Simulation summary

formula  method  remark  layer-resolved formation energy per atom, ML 2, relative to unstrained bulk metal [eV]  layer-resolved formation energy per atom, ML 3, relative to unstrained bulk metal [eV]
pseudomorphic iron on iridium (111)  rev-vdW-DF2  the same calculation in r2SCAN+rVV10 missed its lab check on wetting; a layer relaxed to another structure in this method  0.08  0.23